Q: What does DFT-PBEsol give for Hf₃ScAg₄ (I4mm, No. 107)?
A: The formation energy is -0.2 eV/atom.

Task: estimate the DFT-r2SCAN result for Mg₂AgInS₄ (I-42m, No. 121).
Answer: static dielectric constant 7

Q: What does DFT-PBEsol give for MgTiTeO₆ (P312, No. 149)?
A: The lowest optical phonon at the zone centre (negative if imaginary) is 83.16 cm⁻¹.

Q: What does r2SCAN+rVV10+SOC give for Li₇TaO₆ (R3, No. 146) (+2.4% biaxial strain in the (0001) plane, other dimensions held)?
A: The calculated band gap is 4.9 eV.